Relaxed structures from a DFT study of In on Zn's site in ZnSe (F-43m)

They can include metastable forms and reference structures, such as a clean host or a free molecule. Learned potentials proposed many of the starting structures, and made any amorphous part.

A periodic cell (InSe128Zn127, charge +1), relaxed in HSE06:
256
Lattice="-11.4021 11.4021 11.4021 11.4021 -11.4021 11.4021 11.4021 11.4021 -11.4021" pbc="T T T"
Se 9.908 9.907 -9.909
Zn 11.439 8.499 -8.499
Zn 8.499 11.438 -8.5
Se 9.969 7.114 -7.114
Se 7.114 9.969 -7.114
Zn 5.704 5.704 -5.704
Zn 11.406 5.689 -5.69
Zn 8.551 8.551 -5.688
Zn 5.689 11.407 -5.69
Se 4.277 4.277 -4.277
Se 9.976 4.272 -4.272
Se 15.675 4.277 -4.277
Se 7.125 7.125 -4.274
Se 12.826 7.124 -4.273
Se 4.272 9.976 -4.272
Se 9.976 9.976 -4.271
Se 7.125 12.826 -4.273
Se 4.276 15.675 -4.277
Zn 5.716 2.861 -2.861
Zn 17.09 2.851 -2.852
Zn 2.861 5.717 -2.861
Zn 8.555 5.702 -2.85
Zn 5.702 8.555 -2.85
Zn 2.85 17.091 -2.851
Zn 11.403 2.848 -2.848
Zn 14.251 5.699 -2.847
Zn 11.403 8.55 -2.845
Zn 2.848 11.404 -2.848
Zn 8.55 11.404 -2.845
Zn 5.699 14.252 -2.847
Se 4.288 1.427 -1.427
Se 9.977 1.424 -1.425
Se 15.673 1.426 -1.426
Se 1.427 4.288 -1.427
Se 7.129 4.278 -1.425
Se 12.826 4.275 -1.425
Se 4.277 7.129 -1.425
Se 9.977 7.126 -1.425
Se 1.425 9.978 -1.425
Se 7.126 9.977 -1.425
Se 4.275 12.827 -1.425
Se 1.426 15.673 -1.426
In 0 0.001 0.001
Zn 5.721 0 0
Zn 11.401 0 0
Zn 17.082 0 0
Zn 2.903 2.903 -0.036
Zn 8.557 2.852 -0.002
Zn 14.247 2.852 0.002
Zn 0 5.722 0
Zn 5.713 5.713 -0.005
Zn 11.402 5.701 0
Zn 2.852 8.557 -0.002
Zn 8.554 8.554 -0.002
Zn 0 11.402 0
Zn 5.701 11.402 0
Zn 2.852 14.247 0.002
Zn 0 17.082 0
Se 4.287 -1.427 1.427
Se 9.977 -1.425 1.425
Se 15.673 -1.426 1.426
Se 7.13 1.426 1.426
Se 12.826 1.424 1.424
Se 18.516 1.426 1.427
Se -1.427 4.288 1.427
Se 4.289 4.289 1.432
Se 9.977 4.275 1.425
Se 15.675 4.277 1.424
Se 1.426 7.131 1.426
Se 7.13 7.13 1.426
Se 12.827 7.126 1.424
Se -1.425 9.977 1.425
Se 4.275 9.978 1.425
Se 9.977 9.977 1.425
Se 1.424 12.827 1.424
Se 7.126 12.827 1.424
Se -1.426 15.673 1.426
Se 4.277 15.675 1.424
Se 1.427 18.516 1.427
Se 1.495 1.495 1.495
Zn 11.403 -2.849 2.848
Zn 11.4 2.848 2.848
Zn 8.552 5.699 2.847
Zn 14.249 5.702 2.85
Zn 11.4 8.55 2.845
Zn 5.699 8.552 2.847
Zn -2.849 11.403 2.848
Zn 2.848 11.401 2.848
Zn 8.55 11.4 2.845
Zn 5.702 14.249 2.85
Zn 5.716 -2.861 2.861
Zn 17.09 -2.852 2.851
Zn 2.903 -0.036 2.904
Zn 8.557 -0.002 2.852
Zn 14.247 0.001 2.852
Zn -0.036 2.904 2.903
Zn 5.714 2.852 2.851
Zn 17.087 2.861 2.861
Zn -2.861 5.716 2.861
Zn 2.851 5.714 2.852
Zn -0.002 8.557 2.852
Zn 0.001 14.247 2.852
Zn -2.852 17.09 2.85
Zn 2.861 17.088 2.862
Se 4.277 -4.277 4.278
Se 9.975 -4.272 4.272
Se 15.675 -4.277 4.277
Se 1.426 -1.427 4.288
Se 7.129 -1.425 4.278
Se 12.826 -1.425 4.275
Se -1.427 1.426 4.287
Se 4.288 1.433 4.289
Se 9.977 1.424 4.276
Se 15.675 1.424 4.277
Se -4.277 4.277 4.277
Se 1.432 4.289 4.289
Se 7.129 4.277 4.277
Se 12.828 4.272 4.272
Se -1.425 7.129 4.277
Se 4.276 7.129 4.277
Se 9.977 7.124 4.273
Se -4.273 9.975 4.272
Se 1.424 9.978 4.276
Se 7.124 9.978 4.273
Se -1.425 12.826 4.275
Se 4.271 12.828 4.272
Se -4.277 15.675 4.277
Se 1.424 15.675 4.277
Zn 5.703 -5.704 5.704
Zn 11.406 -5.689 5.689
Zn 2.86 -2.861 5.717
Zn 8.555 -2.85 5.703
Zn 14.252 -2.847 5.699
Zn 0 0 5.722
Zn 5.713 -0.005 5.713
Zn 11.402 0 5.701
Zn 8.552 2.846 5.699
Zn 14.249 2.85 5.703
Zn -2.861 2.86 5.716
Zn 2.851 2.851 5.715
Zn -5.704 5.703 5.704
Zn -0.005 5.713 5.713
Zn 5.698 5.698 5.698
Zn 11.398 5.689 5.689
Zn 8.54 8.541 5.685
Zn -2.85 8.555 5.703
Zn 2.846 8.552 5.7
Zn -5.69 11.406 5.69
Zn -0.001 11.402 5.701
Zn 5.689 11.398 5.689
Zn 2.849 14.249 5.703
Zn -2.847 14.252 5.699
Se 9.969 -7.114 7.114
Se 7.125 -4.274 7.125
Se 12.826 -4.273 7.124
Se 4.277 -1.424 7.13
Se 9.977 -1.425 7.126
Se 1.425 1.426 7.131
Se 7.13 1.426 7.13
Se 12.827 1.424 7.126
Se -1.425 4.277 7.129
Se 4.277 4.277 7.129
Se 9.977 4.272 7.124
Se -4.274 7.125 7.125
Se 1.425 7.13 7.13
Se 7.124 7.125 7.125
Se 12.833 7.114 7.114
Se -7.115 9.97 7.114
Se -1.425 9.977 7.126
Se 4.272 9.978 7.125
Se 9.974 9.975 7.114
Se -4.273 12.826 7.124
Se 1.424 12.827 7.126
Se 7.114 12.834 7.114
Zn 11.439 -8.499 8.499
Zn 11.404 -2.845 8.55
Zn 11.4 2.845 8.55
Zn 8.54 5.684 8.54
Zn 5.684 8.541 8.541
Zn 11.364 8.5 8.5
Zn -8.501 11.44 8.5
Zn 8.5 11.365 8.5
Zn 8.551 -5.688 8.551
Zn 5.702 -2.85 8.556
Zn 2.852 -0.002 8.557
Zn 8.554 -0.002 8.554
Zn 5.699 2.846 8.552
Zn -0.002 2.852 8.558
Zn -2.85 5.702 8.555
Zn 2.846 5.699 8.552
Zn -5.689 8.551 8.551
Zn -0.002 8.554 8.554
Zn -2.846 11.403 8.55
Zn 2.844 11.4 8.55
Se 9.908 -9.908 9.908
Se -9.909 9.908 9.908
Se 7.114 -7.115 9.97
Se 4.272 -4.272 9.976
Se 9.976 -4.271 9.976
Se 1.424 -1.425 9.978
Se 7.126 -1.425 9.977
Se -1.425 1.425 9.978
Se 4.275 1.424 9.978
Se 9.977 1.424 9.977
Se -4.273 4.272 9.976
Se 1.424 4.275 9.978
Se 7.124 4.272 9.978
Se -7.115 7.114 9.97
Se -1.425 7.126 9.977
Se 4.272 7.124 9.978
Se 9.974 7.113 9.974
Se -4.272 9.976 9.976
Se 1.424 9.977 9.977
Se 7.113 9.974 9.975
Zn 8.499 -8.5 11.44
Zn 5.689 -5.69 11.406
Zn 2.848 -2.849 11.403
Zn 8.55 -2.845 11.404
Zn -0.001 0 11.402
Zn 5.701 0 11.402
Zn -2.849 2.848 11.403
Zn 2.848 2.848 11.401
Zn 8.549 2.844 11.4
Zn -5.69 5.689 11.406
Zn -0.001 5.701 11.402
Zn 5.689 5.689 11.398
Zn -8.5 8.499 11.44
Zn -2.845 8.55 11.404
Zn 2.844 8.55 11.4
Zn 8.5 8.5 11.365
Se 7.124 -4.273 12.826
Se 4.275 -1.425 12.827
Se 1.424 1.424 12.827
Se 7.126 1.424 12.827
Se -1.425 4.275 12.827
Se 4.272 4.272 12.828
Se -4.274 7.125 12.826
Se 1.424 7.126 12.827
Se 7.114 7.114 12.833
Zn 2.852 0.001 14.247
Zn 5.702 2.849 14.249
Zn 0.001 2.852 14.247
Zn 2.85 5.703 14.249
Zn 5.699 -2.847 14.252
Zn -2.848 5.699 14.252
Se 4.276 -4.277 15.676
Se 1.425 -1.426 15.673
Se -1.426 1.426 15.673
Se 4.277 1.424 15.675
Se -4.277 4.277 15.675
Se 1.424 4.278 15.675
Zn 2.851 -2.852 17.091
Zn 0 0 17.083
Zn -2.852 2.851 17.09
Zn 2.861 2.862 17.087
Se 1.427 1.427 18.516

A periodic cell (InSe128Zn127, charge +1), relaxed in DD-r2SCAN (15.6% exact exchange):
256
Lattice="-11.328 11.328 11.328 11.328 -11.328 11.328 11.328 11.328 -11.328" pbc="T T T"
Se 9.839 9.84 -9.84
Zn 11.363 8.443 -8.443
Zn 8.442 11.363 -8.443
Se 9.903 7.066 -7.066
Se 7.066 9.904 -7.066
Zn 5.665 5.666 -5.666
Zn 11.331 5.652 -5.652
Zn 8.494 8.494 -5.65
Zn 5.651 11.332 -5.652
Se 15.572 4.25 -4.25
Se 4.25 15.572 -4.25
Se 4.248 4.249 -4.248
Se 9.91 4.244 -4.243
Se 7.077 7.078 -4.244
Se 12.742 7.079 -4.246
Se 4.243 9.91 -4.243
Se 9.91 9.911 -4.244
Se 7.078 12.742 -4.245
Zn 5.678 2.842 -2.842
Zn 11.329 2.829 -2.829
Zn 16.978 2.834 -2.834
Zn 2.841 5.679 -2.842
Zn 8.499 5.665 -2.83
Zn 14.158 5.663 -2.829
Zn 5.664 8.499 -2.83
Zn 11.329 8.494 -2.826
Zn 2.829 11.329 -2.829
Zn 8.494 11.329 -2.826
Zn 5.662 14.159 -2.829
Zn 2.833 16.978 -2.834
Se 4.259 1.417 -1.417
Se 9.912 1.415 -1.415
Se 15.571 1.417 -1.417
Se 7.082 4.249 -1.414
Se 12.742 4.248 -1.416
Se 1.417 4.259 -1.417
Se 4.249 7.082 -1.414
Se 9.912 7.08 -1.415
Se 1.415 9.912 -1.415
Se 7.08 9.912 -1.415
Se 4.247 12.743 -1.416
Se 1.416 15.572 -1.417
In 0 0 0
Zn 5.684 0 0
Zn 11.327 0 0
Zn 16.971 0 0
Zn 8.501 2.834 -0.001
Zn 14.154 2.834 0.001
Zn 2.885 2.885 -0.035
Zn 0 5.684 0
Zn 5.676 5.676 -0.003
Zn 11.327 5.664 0
Zn 2.833 8.502 -0.001
Zn 8.498 8.499 -0.001
Zn 0 11.328 0
Zn 5.663 11.328 0
Zn 2.833 14.154 0.001
Zn -0.001 16.972 0
Se 4.259 -1.417 1.417
Se 9.912 -1.415 1.415
Se 15.571 -1.417 1.417
Se 7.084 1.417 1.417
Se 12.743 1.415 1.415
Se 18.396 1.417 1.417
Se 9.912 4.248 1.416
Se 15.573 4.249 1.414
Se -1.418 4.259 1.417
Se 4.261 4.262 1.424
Se 1.416 7.084 1.417
Se 7.084 7.085 1.418
Se 12.743 7.08 1.415
Se -1.416 9.912 1.415
Se 4.247 9.913 1.416
Se 9.912 9.913 1.416
Se 1.415 12.743 1.415
Se 7.08 12.744 1.415
Se -1.418 15.572 1.417
Se 4.249 15.574 1.414
Se 1.417 18.397 1.417
Se 1.488 1.488 1.488
Zn 5.678 -2.842 2.842
Zn 11.329 -2.829 2.83
Zn 16.978 -2.834 2.834
Zn 8.501 -0.001 2.834
Zn 14.154 0.001 2.834
Zn 5.677 2.834 2.834
Zn 11.326 2.829 2.83
Zn 16.976 2.842 2.842
Zn -2.842 5.679 2.842
Zn 2.833 5.678 2.834
Zn 8.497 5.663 2.829
Zn 14.156 5.665 2.831
Zn -0.002 8.502 2.834
Zn 5.662 8.497 2.829
Zn 11.326 8.494 2.826
Zn -2.83 11.329 2.829
Zn 2.829 11.327 2.83
Zn 8.494 11.327 2.826
Zn 0.001 14.154 2.834
Zn 5.664 14.157 2.831
Zn -2.834 16.978 2.834
Zn 2.841 16.977 2.842
Zn 2.885 -0.035 2.885
Zn -0.036 2.885 2.885
Se 4.248 -4.248 4.249
Se 9.91 -4.243 4.244
Se 7.082 -1.414 4.249
Se 12.742 -1.416 4.248
Se 9.912 1.416 4.248
Se 15.573 1.414 4.249
Se -4.249 4.248 4.249
Se 12.745 4.244 4.244
Se -1.415 7.082 4.249
Se 9.913 7.079 4.246
Se -4.244 9.91 4.244
Se 1.415 9.913 4.248
Se 7.078 9.914 4.246
Se -1.416 12.743 4.248
Se 4.243 12.746 4.244
Se 1.414 15.574 4.249
Se 15.572 -4.25 4.25
Se 1.417 -1.417 4.259
Se -1.418 1.417 4.259
Se 4.261 1.424 4.262
Se 1.424 4.262 4.262
Se 7.083 4.25 4.25
Se 4.25 7.084 4.25
Se -4.251 15.572 4.25
Zn 8.486 8.486 5.649
Zn 5.665 -5.666 5.666
Zn 11.331 -5.652 5.652
Zn 2.841 -2.842 5.679
Zn 8.499 -2.83 5.665
Zn 14.158 -2.829 5.663
Zn -0.001 0 5.684
Zn 5.676 -0.004 5.676
Zn 11.327 0 5.664
Zn -2.842 2.842 5.679
Zn 2.833 2.834 5.678
Zn 8.497 2.829 5.663
Zn 14.156 2.831 5.665
Zn -5.666 5.666 5.666
Zn -0.004 5.676 5.676
Zn 5.662 5.662 5.662
Zn 11.324 5.652 5.652
Zn -2.831 8.499 5.665
Zn 2.828 8.497 5.663
Zn -5.652 11.332 5.652
Zn -0.001 11.328 5.664
Zn 5.651 11.324 5.652
Zn -2.829 14.159 5.663
Zn 2.83 14.157 5.665
Se 9.903 -7.066 7.066
Se 7.077 -4.244 7.078
Se 12.742 -4.246 7.079
Se 4.249 -1.414 7.082
Se 9.912 -1.415 7.08
Se 1.416 1.417 7.084
Se 7.084 1.418 7.085
Se 12.743 1.415 7.08
Se -1.415 4.249 7.082
Se 9.913 4.246 7.079
Se 4.25 4.25 7.084
Se -4.245 7.078 7.078
Se 1.417 7.085 7.085
Se 7.079 7.08 7.08
Se 12.752 7.066 7.066
Se -7.067 9.904 7.066
Se -1.416 9.912 7.08
Se 4.245 9.914 7.079
Se 9.91 9.911 7.069
Se -4.246 12.742 7.079
Se 1.415 12.744 7.08
Se 7.066 12.752 7.066
Zn 11.363 -8.443 8.443
Zn 11.292 8.443 8.443
Zn 8.442 11.293 8.443
Zn -8.443 11.363 8.443
Zn 8.494 -5.65 8.494
Zn 5.664 -2.831 8.499
Zn 11.329 -2.826 8.495
Zn 2.833 -0.001 8.502
Zn 8.498 -0.001 8.499
Zn -0.002 2.834 8.502
Zn 5.662 2.829 8.497
Zn 11.326 2.826 8.495
Zn 8.486 5.649 8.486
Zn -2.831 5.665 8.499
Zn 2.828 5.663 8.497
Zn -5.651 8.494 8.494
Zn -0.002 8.499 8.499
Zn 5.649 8.486 8.486
Zn -2.827 11.329 8.495
Zn 2.826 11.327 8.495
Se 9.839 -9.84 9.84
Se -9.84 9.84 9.84
Se 7.066 -7.066 9.904
Se 4.243 -4.243 9.91
Se 9.91 -4.244 9.911
Se 1.415 -1.415 9.913
Se 7.08 -1.415 9.912
Se -1.416 1.415 9.913
Se 4.247 1.416 9.913
Se 9.912 1.416 9.913
Se -4.244 4.244 9.91
Se 1.415 4.248 9.913
Se 7.078 4.246 9.914
Se -7.067 7.066 9.904
Se -1.416 7.08 9.912
Se 4.245 7.079 9.914
Se 9.91 7.069 9.911
Se -4.244 9.911 9.911
Se 1.415 9.913 9.913
Se 7.068 9.911 9.911
Zn 5.651 -5.652 11.332
Zn 2.829 -2.829 11.329
Zn 8.494 -2.826 11.329
Zn 0 0 11.328
Zn 5.663 0 11.328
Zn -2.83 2.829 11.329
Zn 2.829 2.829 11.327
Zn 8.494 2.826 11.327
Zn -5.652 5.652 11.332
Zn -0.001 5.664 11.328
Zn 5.651 5.652 11.324
Zn 8.442 8.443 11.293
Zn -2.827 8.495 11.329
Zn 2.826 8.494 11.327
Zn 8.442 -8.443 11.363
Zn -8.443 8.443 11.363
Se 7.078 -4.246 12.742
Se 4.247 -1.416 12.743
Se 1.415 1.415 12.743
Se 7.08 1.415 12.744
Se -1.416 4.248 12.743
Se 4.243 4.244 12.746
Se -4.246 7.079 12.742
Se 1.414 7.08 12.744
Se 7.066 7.066 12.752
Zn 5.662 -2.829 14.159
Zn 2.833 0.001 14.154
Zn 0.001 2.834 14.154
Zn 5.664 2.831 14.157
Zn -2.829 5.663 14.159
Zn 2.83 5.665 14.157
Se 4.25 -4.25 15.572
Se 1.416 -1.417 15.572
Se -1.418 1.417 15.572
Se 4.249 1.414 15.574
Se 1.414 4.249 15.574
Se -4.251 4.25 15.572
Zn 2.833 -2.834 16.978
Zn -0.001 0 16.972
Zn -2.834 2.834 16.978
Zn 2.841 2.842 16.977
Se 1.417 1.417 18.397

A periodic cell (InSe128Zn127, charge +1), relaxed in r2SCAN:
256
Lattice="-11.3332 11.3332 11.3332 11.3332 -11.3332 11.3332 11.3332 11.3332 -11.3332" pbc="T T T"
Se 9.838 9.838 -9.838
Zn 11.368 8.446 -8.446
Zn 8.445 11.369 -8.446
Se 9.908 7.068 -7.068
Se 7.068 9.908 -7.068
Zn 5.668 5.668 -5.668
Zn 11.337 5.654 -5.654
Zn 8.498 8.498 -5.653
Zn 5.653 11.337 -5.654
Se 4.25 4.251 -4.251
Se 15.579 4.252 -4.252
Se 4.252 15.579 -4.252
Se 9.915 4.245 -4.245
Se 7.081 7.081 -4.246
Se 12.748 7.082 -4.247
Se 4.245 9.915 -4.245
Se 9.915 9.916 -4.245
Se 7.081 12.748 -4.247
Zn 5.681 2.843 -2.843
Zn 11.334 2.831 -2.831
Zn 16.985 2.835 -2.835
Zn 2.843 5.681 -2.843
Zn 8.503 5.668 -2.832
Zn 14.165 5.666 -2.83
Zn 5.667 8.503 -2.832
Zn 11.334 8.498 -2.828
Zn 2.83 11.335 -2.831
Zn 8.498 11.335 -2.828
Zn 5.665 14.165 -2.83
Zn 2.834 16.986 -2.835
Se 4.261 1.418 -1.418
Se 9.917 1.416 -1.416
Se 15.578 1.418 -1.418
Se 12.748 4.25 -1.416
Se 1.418 4.262 -1.418
Se 7.085 4.251 -1.415
Se 4.251 7.086 -1.415
Se 9.916 7.083 -1.416
Se 1.415 9.917 -1.416
Se 7.083 9.917 -1.416
Se 4.249 12.749 -1.416
Se 1.417 15.579 -1.418
In 0 0 0
Zn 5.686 0 0
Zn 11.333 0 0
Zn 16.979 0 0
Zn 8.505 2.835 -0.001
Zn 14.16 2.835 0.002
Zn 2.887 2.888 -0.035
Zn 0 5.687 0
Zn 5.679 5.68 -0.004
Zn 11.333 5.667 0
Zn 2.834 8.505 -0.001
Zn 8.502 8.503 -0.001
Zn 0 11.333 0
Zn 5.666 11.333 0
Zn 2.834 14.161 0.002
Zn -0.001 16.979 0
Se 4.261 -1.418 1.418
Se 9.916 -1.416 1.416
Se 15.578 -1.418 1.418
Se 7.087 1.418 1.418
Se 12.749 1.416 1.416
Se 18.404 1.418 1.418
Se 9.917 4.25 1.416
Se -1.419 4.262 1.418
Se 4.265 4.265 1.425
Se 15.58 4.251 1.415
Se 1.417 7.088 1.418
Se 7.088 7.088 1.418
Se 12.749 7.083 1.416
Se -1.416 9.917 1.416
Se 4.249 9.918 1.416
Se 9.917 9.917 1.416
Se 1.415 12.749 1.416
Se 7.083 12.749 1.416
Se -1.418 15.579 1.418
Se 4.251 15.58 1.415
Se 1.417 18.405 1.418
Se 1.495 1.495 1.495
Zn 5.681 -2.843 2.843
Zn 11.334 -2.831 2.831
Zn 16.985 -2.835 2.835
Zn 8.505 -0.001 2.835
Zn 14.16 0.001 2.835
Zn 5.68 2.835 2.835
Zn 11.331 2.831 2.831
Zn 16.984 2.843 2.843
Zn -2.844 5.681 2.843
Zn 2.834 5.681 2.835
Zn 8.501 5.666 2.83
Zn 14.163 5.668 2.832
Zn -0.002 8.505 2.835
Zn 5.665 8.501 2.83
Zn 11.331 8.498 2.828
Zn -2.831 11.335 2.831
Zn 2.83 11.332 2.831
Zn 8.498 11.332 2.828
Zn 0.001 14.161 2.835
Zn 5.667 14.163 2.832
Zn -2.835 16.986 2.835
Zn 2.843 16.985 2.843
Zn 2.887 -0.035 2.888
Zn -0.036 2.888 2.888
Se 9.914 -4.245 4.245
Se 12.748 -1.416 4.25
Se 9.917 1.416 4.25
Se 12.751 4.245 4.245
Se 9.917 7.082 4.247
Se -4.246 9.915 4.245
Se 1.416 9.918 4.25
Se 7.081 9.918 4.247
Se -1.417 12.749 4.25
Se 4.245 12.751 4.245
Se 4.25 -4.251 4.251
Se 15.579 -4.252 4.252
Se 1.418 -1.418 4.262
Se 7.085 -1.415 4.251
Se -1.419 1.418 4.262
Se 4.265 1.425 4.265
Se 15.58 1.415 4.251
Se -4.251 4.251 4.251
Se 1.425 4.265 4.265
Se 7.087 4.252 4.252
Se -1.416 7.086 4.251
Se 4.252 7.087 4.252
Se -4.253 15.579 4.252
Se 1.415 15.58 4.251
Zn 5.668 -5.668 5.668
Zn 11.337 -5.654 5.654
Zn 2.843 -2.843 5.681
Zn 8.503 -2.832 5.668
Zn 14.165 -2.83 5.666
Zn 0 0 5.687
Zn 5.679 -0.004 5.68
Zn 11.333 0 5.667
Zn -2.844 2.843 5.681
Zn 2.834 2.835 5.681
Zn 8.501 2.83 5.666
Zn 14.162 2.832 5.668
Zn -5.669 5.668 5.668
Zn -0.005 5.68 5.68
Zn 5.664 5.665 5.665
Zn 11.328 5.654 5.654
Zn -2.832 8.503 5.668
Zn 2.829 8.501 5.666
Zn 8.489 8.49 5.652
Zn -5.654 11.337 5.654
Zn -0.001 11.333 5.667
Zn 5.653 11.329 5.654
Zn -2.83 14.165 5.666
Zn 2.831 14.163 5.668
Se 9.908 -7.068 7.068
Se 7.081 -4.246 7.081
Se 12.748 -4.247 7.082
Se 4.251 -1.415 7.086
Se 9.916 -1.416 7.083
Se 1.417 1.418 7.088
Se 7.088 1.418 7.088
Se 12.749 1.416 7.083
Se 9.917 4.247 7.082
Se -1.416 4.251 7.086
Se 4.252 4.252 7.087
Se -4.247 7.081 7.081
Se 1.418 7.088 7.088
Se 7.082 7.083 7.083
Se 12.758 7.068 7.068
Se -7.069 9.908 7.068
Se -1.416 9.917 7.083
Se 4.247 9.918 7.082
Se 9.915 9.915 7.071
Se -4.248 12.748 7.082
Se 1.415 12.749 7.083
Se 7.068 12.758 7.068
Zn 11.368 -8.446 8.446
Zn 11.297 8.446 8.446
Zn 8.445 11.298 8.446
Zn -8.446 11.369 8.446
Zn 8.498 -5.653 8.498
Zn 5.667 -2.832 8.503
Zn 11.334 -2.828 8.498
Zn 2.834 -0.002 8.505
Zn 8.502 -0.001 8.503
Zn -0.002 2.835 8.505
Zn 5.665 2.83 8.501
Zn 11.331 2.828 8.498
Zn -2.833 5.668 8.503
Zn 2.829 5.666 8.501
Zn 8.489 5.652 8.49
Zn -5.653 8.498 8.498
Zn -0.002 8.503 8.503
Zn 5.651 8.49 8.49
Zn -2.828 11.335 8.498
Zn 2.827 11.332 8.498
Se 9.838 -9.838 9.838
Se -9.839 9.838 9.838
Se 7.068 -7.068 9.908
Se 4.245 -4.245 9.915
Se 9.915 -4.245 9.916
Se 1.415 -1.416 9.917
Se 7.083 -1.416 9.917
Se -1.416 1.416 9.917
Se 4.249 1.416 9.918
Se 9.917 1.416 9.917
Se -4.246 4.245 9.915
Se 1.416 4.25 9.918
Se 7.081 4.247 9.918
Se -7.069 7.068 9.908
Se -1.416 7.083 9.917
Se 4.247 7.082 9.918
Se 9.915 7.071 9.915
Se -4.246 9.916 9.916
Se 1.416 9.917 9.917
Se 7.071 9.915 9.915
Zn 5.653 -5.654 11.337
Zn 2.83 -2.831 11.335
Zn 8.498 -2.828 11.335
Zn 0 0 11.333
Zn 5.666 0 11.333
Zn -2.831 2.831 11.334
Zn 2.83 2.831 11.332
Zn 8.498 2.828 11.332
Zn -5.654 5.654 11.337
Zn -0.001 5.667 11.333
Zn 5.653 5.654 11.329
Zn 8.445 8.446 11.298
Zn -2.828 8.498 11.335
Zn 2.827 8.498 11.332
Zn 8.445 -8.446 11.369
Zn -8.446 8.446 11.369
Se 7.081 -4.247 12.748
Se 4.249 -1.416 12.749
Se 1.415 1.416 12.749
Se 7.083 1.416 12.749
Se -1.417 4.25 12.749
Se -4.248 7.082 12.748
Se 1.415 7.083 12.749
Se 4.245 4.245 12.751
Se 7.068 7.068 12.758
Zn 5.665 -2.83 14.165
Zn 2.834 0.002 14.161
Zn 0.001 2.835 14.161
Zn 5.667 2.832 14.163
Zn -2.83 5.666 14.165
Zn 2.831 5.668 14.163
Se 4.252 -4.252 15.579
Se 1.417 -1.418 15.579
Se -1.418 1.418 15.579
Se 4.251 1.415 15.58
Se -4.253 4.252 15.579
Se 1.415 4.251 15.58
Zn 2.834 -2.835 16.986
Zn -0.001 0 16.98
Zn -2.836 2.835 16.986
Zn 2.843 2.843 16.985
Se 1.417 1.418 18.405
